Simulation summary

A freestanding sheet of WMoS2Se2 (+2.25% in-plane biaxial strain) was studied in GFN1-xTB (tight binding), where its average electron effective mass equals 0.47 m_e.
Within GGA-PBE, trigonal ScInAlN3 in P3m1 is found to have an average electron effective mass of 0.53 m_e.